First-principles data

crystal	system	theory	remark	result
ZnO(0001) (wurtzite, hydroxylated, 5.6 bridging OH/nm²)	surface Zn atom (bonded to 3 O, and to O of the adsorbate; 1.4 Å below the adsorbate-free surface's top heavy atom) beside the adsorbed product of the step O-SnMe(NMe2)2* + H2O → O-SnMe(NMe2)(OH)* + HNMe2 (earlier: SnMe(NMe2)3 binds at O-H and loses NMe2 as HNMe2), coverage 0.92 per nm²	r2SCAN ΔSCF on r2SCAN+rVV10 geometries	its lab check passed, but had no case like this; the slab has an unscreened polarization field; the product may have lower forms	final-state (screening) part of the Zn 2p3/2 shift (relative to the substrate's own line) 0.10 eV
polar orthorhombic (Pca21) Hf0.5Zr0.5O2 with Ti on 12.5% of the cation sites	(111) film at -2% biaxial strain, one quasi-random Hf14Zr14Ti4O64 cell	DFT-LDA	not checked against measurements	mean static permittivity (at fixed strain) 24.4; static permittivity normal to the film (at fixed strain) 26.0; mean optical permittivity 5.64; static permittivity along the long axis a (at fixed strain) 21.6; static permittivity along b (at fixed strain) 26.6; static permittivity along the polar axis c (at fixed strain) 25.0